{"compound": "monoclinic Ac2HAsO2", "space_group": "Cm", "method": "r²SCAN", "energy of formation [eV per atom]": -2.44}
{"compound": "LiBe4AlN4", "space_group": "P2/c", "method": "r²SCAN", "volume [Å³ per atom]": 6.9}
{"compound": "rhombohedral Y13Rh4Bi9Te4", "space_group": "R3", "method": "r²SCAN", "net moment [μB per atom]": 0.00}
{"compound": "Ba4MgO5", "space_group": "P4/nmm", "method": "r²SCAN", "volume [Å³ per atom]": 18.8}
{"compound": "Fr2MnF5", "space_group": "C2", "method": "r²SCAN+U+rVV10", "energy of formation [eV per atom]": -2.96}
{"compound": "tetragonal TiAlGe", "space_group": "I41/amd", "method": "r²SCAN", "energy of formation [eV per atom]": -0.34}
{"compound": "monoclinic SrCuGe2O6", "space_group": "C2/c", "method": "r²SCAN+rVV10", "density [g/cm³]": 5.25, "energy above competing phases [meV/atom]": 31, "cohesive energy [eV/atom]": 5.11}
{"compound": "monoclinic LaTaO4", "space_group": "C2/c", "method": "r²SCAN", "shear modulus [GPa]": 60, "Young's modulus [GPa]": 157}
{"compound": "triclinic NaPt2O4", "space_group": "P-1", "method": "r²SCAN+rVV10", "volume [Å³ per atom]": 13.2}
{"compound": "rhombohedral MgZr5", "space_group": "R-3m", "method": "r²SCAN", "energy of formation [eV per atom]": 0.05}
{"compound": "tetragonal Na2LiVO4", "space_group": "I-42m", "method": "r²SCAN", "density [g/cm³]": 2.65, "energy above competing phases [meV/atom]": 58, "cohesive energy [eV/atom]": 4.83}
{"compound": "tetragonal Li2CaSiO4", "space_group": "I-42m", "method": "an optimally tuned hybrid (PBE-based)", "theoretical excess of the least direct gap over the band gap, by the optimally tuned hybrid [eV]": 0.49, "tuned share of exact exchange at short range [%]": 34.4, "spread of the Wannier function that it's tuned on [Å²]": 1.01}
{"compound": "monoclinic SbAsO4", "space_group": "P21/c", "method": "r²SCAN", "density [g/cm³]": 5.09, "energy above competing phases [meV/atom]": 81, "cohesive energy [eV/atom]": 4.07}
{"compound": "CaCdO2", "space_group": "P63/mmc", "method": "r²SCANh", "energy of formation [eV per atom]": -2.19}
{"compound": "monoclinic Ag5(HF2)2F8", "space_group": "C2/m", "method": "r²SCAN", "volume [Å³ per atom]": 12.9}
{"compound": "CsInI2", "space_group": "R-3m", "method": "r²SCAN+rVV10", "energy of formation [eV per atom]": -1.09}